According to r²SCAN+U, barium ferrate (BaFeO4) [#62] has a density of 4.69 g/cm³ and an E_compound − E_competing phases of 121 meV per atom.
According to r2SCAN meta-GGA, Gd4C2NF [#160] has a calculated bandgap of 0.00 eV.
At the r2SCAN meta-GGA level, NbScRa2O6 [#35] shows a volume of 14.7 Å³/atom.
According to a fit to the RPA's screening (on r²SCAN's bands), magnesium indium telluride (MgIn2Te4) [#82] has a range-separation parameter μ of 1.12 Å⁻¹.